PBE predicts that lanthanum molybdenum sulfide (R-3, no. 148) has a theoretical density of 5.71 g/cm^3, a formation energy ΔEcp relative to the most competing phases of -25 meV atom⁻¹, an E_coh per atom of 5.41 eV/atom and a Fermi-level density of states of 0.45 per eV per atom.
r2SCAN predicts that Rb₄O₁₅ (P1, no. 1) has a formation energy from the elements of -0.5 eV/atom.
r2SCAN predicts that CuNi₄O₅ (C2/m, no. 12) has a maximum local magnetic moment of 1.57 μB, a magnetic polarization J of 0.00 T and an energy of the lowest non-ferromagnetic order relative to the ferromagnetic state of -97 meV per magnetic atom.
PBE predicts that TiNbSb (I4/mmm) has a modulus of rigidity (G) of 30 GPa and a Young's modulus of 83 GPa.